{"formula": "an O vacancy with added N near the interface of amorphous SiO2 on amorphous InGaZnO4", "case": "1.2 Å into the amorphous InGaZnO4 from interface 2", "xc": "TASK", "remark": "one site in one model; one charge is only metastable; the defect moves or rebonds away from this site; includes a wider rearrangement of the stack; an unsure charge correction; its depth differs with its charge; the same calculation in HSE06 missed its lab check", "thermodynamic charge-state transition energy (+4/+3) measured from the valence band top of amorphous InGaZnO4 [eV]": 3.55}
{"formula": "Zn-on-Al substitutional defect near the amorphous Al2O3/amorphous InGaZnO4 heterointerface", "case": "a-Al2O3 side, 4.9 Å from interface 2, site with 5 O nearest neighbors", "xc": "HSE06", "remark": "one site in one model; involves a charge at which the stack's own anions bond to each other; this method missed its lab check", "thermodynamic charge-state transition energy (+1/0) measured from the valence band top of amorphous InGaZnO4 [eV]": 1.07, "E_CBM(a-InGaZnO4) − ε(+1/0) [eV]": 1.55, "thermodynamic charge-state transition energy (+1/0) measured from the valence band top of amorphous Al2O3 [eV]": 0.77, "E_CBM(a-Al2O3) − ε(+1/0) [eV]": 4.67}
{"formula": "Mg-on-Ga substitutional defect near the amorphous HfO2/amorphous InGaZnO4 heterointerface", "case": "3.1 Å into the a-InGaZnO4 from interface 1", "xc": "TASK", "remark": "one site in one model; a metastable level in HSE06; the glass itself may hold the carrier; includes a wider rearrangement of the stack; the same calculation in HSE06 missed its lab check", "thermodynamic charge-state transition energy (0/-1) measured from the valence band top of amorphous InGaZnO4 [eV]": 0.70}